{"compound": "LaZrZn2", "space_group": "P4/mmm", "method": "DFT (r2SCAN)", "E_form [eV atom⁻¹]": -0.27}
{"compound": "monoclinic Y₃NpPu₂N₆", "space_group": "C2/m, #12", "method": "DFT (r2SCAN)", "E_form [eV atom⁻¹]": -1.76}
{"compound": "trigonal Ag₈AuF₆", "space_group": "P-3, #147", "method": "DFT (r2SCAN)", "E_form [eV atom⁻¹]": -0.86}
{"compound": "monoclinic MnAl₂I₂Cl₆", "space_group": "C2/m, #12", "method": "r2SCAN+U+rVV10", "E_form [eV atom⁻¹]": -1.45}
{"compound": "tetragonal Rb₂FeCl₄", "space_group": "I4/mmm, #139", "method": "r2SCAN+U+rVV10", "E_form [eV atom⁻¹]": -1.85}
{"compound": "monoclinic La₂NiGeO₆", "space_group": "C2/m, #12", "method": "r2SCAN+U", "E_form [eV atom⁻¹]": -2.82}
{"compound": "triclinic C₁₀H₈CoN₈O₂", "space_group": "P-1, #2", "method": "r2SCAN+rVV10", "E_form [eV atom⁻¹]": 0.04}
{"compound": "monoclinic ScMnC", "space_group": "C2/m, #12", "method": "DFT (r2SCAN)", "E_form [eV atom⁻¹]": -0.29}
{"compound": "YInMo2O8", "space_group": "P-3m1", "method": "r2SCAN+U", "E_form [eV atom⁻¹]": -2.29}
{"compound": "rhombohedral FrK₂Ag₃Bi₂", "space_group": "R-3m, #166", "method": "r2SCAN+rVV10", "E_form [eV atom⁻¹]": -0.32}
{"compound": "YSc2InC", "space_group": "P4/mmm", "method": "DFT (r2SCAN)", "E_form [eV atom⁻¹]": -0.74}
{"compound": "TiPd4Au", "space_group": "Cmme", "method": "DFT (r2SCAN)", "E_form [eV atom⁻¹]": -0.44}
{"compound": "LaCo3SiB", "space_group": "P6/mmm", "method": "DFT (r2SCAN)", "E_form [eV atom⁻¹]": -0.40}
{"compound": "MnTa2O6", "space_group": "P-31m", "method": "r2SCAN+U", "E_form [eV atom⁻¹]": -2.94}
{"compound": "tetragonal Mo₂CrGe", "space_group": "P4₂/mmc, #131", "method": "DFT (r2SCAN)", "E_form [eV atom⁻¹]": -0.07}
{"compound": "orthorhombic NaSr₃Cl₇", "space_group": "Cmcm, #63", "method": "r2SCAN+rVV10", "E_form [eV atom⁻¹]": -2.73}
{"compound": "triclinic RbPuGe₂Cl₈", "space_group": "P-1, #2", "method": "r2SCAN+rVV10", "E_form [eV atom⁻¹]": -1.65}
{"compound": "CaPa2MoO8", "space_group": "Cmmm", "method": "DFT (r2SCAN)", "E_form [eV atom⁻¹]": -3.26}
{"compound": "orthorhombic Ca₂Pt₃In₅", "space_group": "Cmc2₁, #36", "method": "DFT (r2SCAN)", "E_form [eV atom⁻¹]": -0.77}
{"compound": "monoclinic K₃PaNp₂O₉", "space_group": "C2, #5", "method": "r2SCAN+U", "E_form [eV atom⁻¹]": -3.11}
{"compound": "tetragonal MgTaPt₆", "space_group": "P4/mmm, #123", "method": "DFT (r2SCAN)", "E_form [eV atom⁻¹]": -0.77}
{"compound": "rhombohedral ordered ScAs₀.₅P₀.₅", "space_group": "R-3m, #166", "method": "DFT (r2SCAN)", "E_form [eV atom⁻¹]": -1.64}
{"compound": "tetragonal ScCo₈", "space_group": "I4/mmm, #139", "method": "DFT (r2SCAN)", "E_form [eV atom⁻¹]": -0.01}
{"compound": "monoclinic Y₂Cr₄Ga₃N₃", "space_group": "C2/c, #15", "method": "DFT (r2SCAN)", "E_form [eV atom⁻¹]": -0.81}